When MoF6 adsorbed at the bare (100) facet of TiN (molecularly adsorbed at 0.86 per nm²) is calculated with vdW-DF2, the shortest bond from adsorbate F to surface Ti is 2.02 Å.
We ran r2SCAN+rVV10 on CHF3 on the unhydroxylated, clean rutile TiO2(110) slab (molecularly adsorbed at 0.87 per nm²) and found that its shortest bond from adsorbate F to surface Ti is 2.51 Å, its largest change in C-F bond length on adsorption is 0.027 Å and its largest change in C-H bond length on adsorption is -0.003 Å.
We ran rev-vdW-DF2 on adsorbed SiClF3 on Si–Ti-terminated C54-TiSi2(131) (lattice constants ordered a < b < c) and found that its shortest bond from adsorbate F to surface Ti is 2.26 Å, its longest F-Si bond length within the adsorbate is 1.62 Å and its Si-Cl bond length within the adsorbate is 1.99 Å.